First-principles data

crystal  system  theory  remark  stable charge with the Fermi level at the VBM of Al0.25Ga0.75N [e]  stable charge with the Fermi level at the CBM of Al0.25Ga0.75N [e]
O vacancy near the interface of SiO2 on polar Al0.25Ga0.75N surfaces  5.6 Å into the amorphous SiO2 from interface 1, the metal face, (0001), of Al0.25Ga0.75N against SiO2, at a site bonded to 2 Si  HISS  one site in one model; shallow levels aren't counted  2  0.00
interstitial H near the interface of Al2O3 on Al0.25Ga0.75N(0001)  4.6 Å into the amorphous Al2O3 from interface 2, the N face, (000-1), of Al0.25Ga0.75N against Al2O3, bonded to 1 O at charge +1, bonded to 1 Al at charge -1  HISS  one site in one model; shallow levels aren't counted; its depth differs with its charge  1  -1
•N≡Si2Ga dangling bond with an added F, near the interface of Si3N4 on polar-face Al0.25Ga0.75N  1.1 Å into the amorphous Si3N4 from interface 1, the metal face, (0001), of Al0.25Ga0.75N against Si3N4  TASK  one site in one model; shallow levels aren't counted; a lower structure may be missing; the passivant doesn't stay bonded at the defect; the defect moves or rebonds away from this site; the carrier is trapped on other atoms nearby  1  -2